## ScAlN2 (space group No. 115)
PET-MAD-S 1.6 (machine-learned potential) results
Hill shear modulus: 68.39 GPa
Young's modulus E in the Hill approximation: 180.5 GPa
elastic modulus C11: 297.4 GPa
elastic modulus C12: 60.37 GPa
elastic modulus C13: 139.9 GPa
elastic modulus C33: 227.9 GPa

## Sn3SiO8 (space group R-3)
rigid-ion Morse (force field) results
Hill shear modulus: 111.8 GPa
Young's modulus E in the Hill approximation: 291.6 GPa
elastic modulus C11: 448.6 GPa
elastic modulus C12: 188.2 GPa
elastic modulus C13: 124.1 GPa
elastic modulus C33: 468.0 GPa

## BaSrZr2O6 (space group No. 225)
DFT (LDA) results
Hill shear modulus: 102.7 GPa
Young's modulus E in the Hill approximation: 257.8 GPa
elastic modulus C11: 359.5 GPa
elastic modulus C12: 83.90 GPa
elastic modulus C44: 84.16 GPa

## ZrHfH4 (space group No. 12)
MACE-MPA-0 (machine-learned potential) results
remark: doubtful: it relaxed to a cell whose proportions differ from the given one's by over 8%
Hill shear modulus: 41.75 GPa
Young's modulus E in the Hill approximation: 115.6 GPa
elastic modulus C11: 232.8 GPa
elastic modulus C12: 137.0 GPa
elastic modulus C13: 125.6 GPa
elastic modulus C33: 259.2 GPa

## NaTi2CSb (space group No. 123)
MACE-MPA-0 (machine-learned potential) results
Hill shear modulus: 41.69 GPa
Young's modulus E in the Hill approximation: 107.4 GPa

## Sc2YN3 (space group No. 139)
PET-MAD-S 1.6 (machine-learned potential) results
Hill shear modulus: 142.8 GPa
Young's modulus E in the Hill approximation: 333.2 GPa
elastic modulus C11: 355.7 GPa
elastic modulus C12: 73.02 GPa
elastic modulus C13: 71.79 GPa
elastic modulus C33: 356.6 GPa

## HfW3Se8 (space group No. 1)
MACE-MPA-0 (machine-learned potential) results
Hill shear modulus: 38.45 GPa
Young's modulus E in the Hill approximation: 98.44 GPa
ν_H: 0.280
longitudinal wave speed c_L in a polycrystal: 3.687 km/s
transverse elastic wave velocity in the polycrystal: 2.038 km/s
Debye temperature from elastic wave velocities: 247.6 K

## CdHg2Te3 (space group No. 156)
DFT-PBE results
remark: doubtful: the k-mesh, or the interpolation on it, may be too coarse
Hill shear modulus: 10.59 GPa
Young's modulus E in the Hill approximation: 28.83 GPa
elastic modulus C11: 52.06 GPa
elastic modulus C12: 28.73 GPa
elastic modulus C44: 9.31 GPa
ν_H: 0.361

## Sn4Si3C (space group No. 156)
SevenNet-l3i5 (machine-learned potential) results
Hill shear modulus: 24.91 GPa
Young's modulus E in the Hill approximation: 65.16 GPa
elastic modulus C11: 87.33 GPa
elastic modulus C12: 40.23 GPa
elastic modulus C13: 35.81 GPa
elastic modulus C33: 112.5 GPa

## Al4PAs3 (space group No. 25), in the Ga4PAs3 lattice
GFN1-xTB (tight binding) results
Hill shear modulus: 25.27 GPa
Young's modulus E in the Hill approximation: 61.97 GPa
ν_H: 0.226
longitudinal wave speed c_L in a polycrystal: 4.729 km/s
transverse elastic wave velocity in the polycrystal: 2.813 km/s
Debye temperature from elastic wave velocities: 323.1 K

## V5Mn5Si6 (space group No. 157)
MACE-MPA-0 (machine-learned potential) results
remark: not the ground state
Hill shear modulus: 94.63 GPa
Young's modulus E in the Hill approximation: 236.3 GPa
elastic modulus C11: 298.7 GPa
elastic modulus C12: 124.8 GPa
elastic modulus C13: 66.84 GPa
elastic modulus C33: 298.7 GPa

## InBNSb (space group No. 187)
PBE+D3(BJ) results
Hill shear modulus: 29.06 GPa
Young's modulus E in the Hill approximation: 75.29 GPa
elastic modulus C11: 272.5 GPa
elastic modulus C12: 126.8 GPa
elastic modulus C13: 10.10 GPa
elastic modulus C33: 27.87 GPa

## Li2TlPb (space group Fm-3m)
DFT-PBE results
Hill shear modulus: 11.70 GPa
Young's modulus E in the Hill approximation: 31.10 GPa
elastic modulus C11: 38.87 GPa
elastic modulus C12: 25.99 GPa
elastic modulus C44: 17.44 GPa
ν_H: 0.329

## TiRuPtAl (space group No. 99)
SevenNet-l3i5 (machine-learned potential) results
Hill shear modulus: 51.87 GPa
Young's modulus E in the Hill approximation: 145.2 GPa
elastic modulus C11: 266.6 GPa
elastic modulus C12: 229.2 GPa
elastic modulus C13: 216.8 GPa
elastic modulus C33: 314.4 GPa

## MgCd2ZnTe4 (space group No. 8)
PET-OMat-S (machine-learned potential) results
Hill shear modulus: 14.21 GPa
Young's modulus E in the Hill approximation: 37.68 GPa
ν_H: 0.326
longitudinal wave speed c_L in a polycrystal: 3.309 km/s
transverse elastic wave velocity in the polycrystal: 1.683 km/s
Debye temperature from elastic wave velocities: 173.1 K

## half-Heusler MgCuBi (space group F-43m)
SevenNet-0 (machine-learned potential) results
Hill shear modulus: 16.14 GPa
Young's modulus E in the Hill approximation: 44.34 GPa
elastic modulus C11: 77.07 GPa
elastic modulus C12: 48.83 GPa
elastic modulus C44: 17.66 GPa
ν_H: 0.373

## BaCo2SbAsO8 (space group R3)
MACE-MPA-0 (machine-learned potential) results
Hill shear modulus: 27.34 GPa
Young's modulus E in the Hill approximation: 70.59 GPa
elastic modulus C11: 128.6 GPa
elastic modulus C12: 62.13 GPa
elastic modulus C13: 32.82 GPa
elastic modulus C33: 55.44 GPa

## SnSi3C4 (space group No. 160)
SevenNet-0 (machine-learned potential) results
Hill shear modulus: 16.83 GPa
Young's modulus E in the Hill approximation: 44.73 GPa
elastic modulus C11: 132.9 GPa
elastic modulus C12: 45.79 GPa
elastic modulus C13: 2.56 GPa
elastic modulus C33: 65.39 GPa

## Si (space group Ia-3)
MACE-MPA-0 (machine-learned potential) results
Hill shear modulus: 49.95 GPa
Young's modulus E in the Hill approximation: 119.9 GPa
ΔE vs. the cubic diamond phase: 139.6 meV/atom
ν_H: 0.200
calculated Vickers hardness (empirical relation): 7.542 GPa
longitudinal wave speed c_L in a polycrystal: 7.255 km/s
experiment: Si (Fd-3m): shear modulus 68.1 GPa (treated as isotropic solid), Young's modulus 170 GPa (single crystal, LSI chip), microindentation hardness 1150 kgf/mm², longitudinal speed of sound 8.6 km/s; Si (diamond, Fd-3m): Poisson's ratio 0.27 (single crystal, 300 K)

## TiVO4 (space group No. 11)
MACE-MPA-0+D3(BJ) (machine-learned potential) results
Hill shear modulus: 15.04 GPa
Young's modulus E in the Hill approximation: 41.78 GPa

## Cs2HgS (space group No. 225)
PET-OMAD-S+D3(BJ) (machine-learned potential) results
Hill shear modulus: 10.52 GPa
Young's modulus E in the Hill approximation: 27.36 GPa
elastic modulus C11: 29.52 GPa
elastic modulus C12: 19.56 GPa
elastic modulus C44: 17.26 GPa
ν_H: 0.301

## Ti4V3MoN4 (space group Pmm2)
PET-MAD-S 1.6 (machine-learned potential) results
Hill shear modulus: 97.31 GPa
Young's modulus E in the Hill approximation: 250.9 GPa

## Ru3O8 (space group No. 65)
MACE-MPA-0 (machine-learned potential) results
Hill shear modulus: 98.75 GPa
Young's modulus E in the Hill approximation: 259.2 GPa
ν_H: 0.312
longitudinal wave speed c_L in a polycrystal: 7.894 km/s
transverse elastic wave velocity in the polycrystal: 4.125 km/s
Debye temperature from elastic wave velocities: 613.8 K

## Ag3Cu3SnGe (space group Pmm2)
PET-OMat-S (machine-learned potential) results
Hill shear modulus: 20.91 GPa
Young's modulus E in the Hill approximation: 58.17 GPa

## Ta2CrC2 (space group No. 166)
PET-OMat-S (machine-learned potential) results
Hill shear modulus: 127.0 GPa
Young's modulus E in the Hill approximation: 321.1 GPa
elastic modulus C11: 408.9 GPa
elastic modulus C12: 131.4 GPa
elastic modulus C13: 142.1 GPa
elastic modulus C33: 394.1 GPa

## LaMg3Si2 (space group No. 191)
PET-OMAD-S (machine-learned potential) results
Hill shear modulus: 24.99 GPa
Young's modulus E in the Hill approximation: 65.17 GPa
elastic modulus C11: 75.37 GPa
elastic modulus C12: 45.32 GPa
elastic modulus C13: 35.98 GPa
elastic modulus C33: 119.2 GPa

## LiGd2ZnIn2 (space group No. 187)
PET-OMat-S (machine-learned potential) results
Hill shear modulus: 26.34 GPa
Young's modulus E in the Hill approximation: 66.24 GPa
elastic modulus C11: 97.24 GPa
elastic modulus C12: 27.76 GPa
elastic modulus C13: 32.28 GPa
elastic modulus C33: 49.62 GPa

## SnGeBi4Se8 (space group No. 12)
GFN1-xTB (tight binding) results
Hill shear modulus: 20.17 GPa
Young's modulus E in the Hill approximation: 53.84 GPa
ν_H: 0.334

## BiCrO3 (bismuth chromite) (space group No. 155)
DFT-PBEsol results
Hill shear modulus: 41.39 GPa
Young's modulus E in the Hill approximation: 113.9 GPa
elastic modulus C11: 244.7 GPa
elastic modulus C12: 154.2 GPa
elastic modulus C13: 129.2 GPa
elastic modulus C33: 146.3 GPa

## RbOs2S6 (space group No. 227)
PET-OMat-S (machine-learned potential) results
Hill shear modulus: 29.44 GPa
Young's modulus E in the Hill approximation: 75.38 GPa
elastic modulus C11: 94.62 GPa
elastic modulus C12: 38.35 GPa
elastic modulus C44: 30.35 GPa
ν_H: 0.280

## CdSe (cadmium selenide) (space group No. 154)
DFT-PBE results
Hill shear modulus: 18.14 GPa
Young's modulus E in the Hill approximation: 46.59 GPa
elastic modulus C11: 54.13 GPa
elastic modulus C12: 18.77 GPa
elastic modulus C13: 28.11 GPa
elastic modulus C33: 73.11 GPa
experiment: CdSe (P63mc): shear modulus 15.3 GPa, Young's modulus 50 GPa

## HgCl2 (mercury(II) chloride) (space group No. 166)
vdW-DF-C09 results
Hill shear modulus: 9.88 GPa
Young's modulus E in the Hill approximation: 26.64 GPa
elastic modulus C11: 53.24 GPa
elastic modulus C12: 28.46 GPa
elastic modulus C13: 19.41 GPa